First-principles data

transition-state theory on optB88-vdW//r²SCAN+rVV10 (no better than guessing on published processes) gives the initial uptake of GaCl3 with no inhibitor on bare (100) face of TiN vs. amorphous SiO2 with 4.1 OH per nm² (precursor pressure at the surface 10 Pa) (remark: r2SCAN+rVV10 missed its lab check on sticking probabilities; first steps on ideal surfaces, not a film's selectivity; one patch of a glass that a learned potential made; the slab has a lower form; this approach missed its lab check on selectivity; uptake on TiN(100) may be too high) a log10 of the uptake rate on TiN(100) over that on SiO2 (150 °C) of 0.2, a log10 of the uptake rate on TiN(100) over that on SiO2 (250 °C) of 0.6 and a log10 of the uptake rate on TiN(100) over that on SiO2 (350 °C) of 1.2.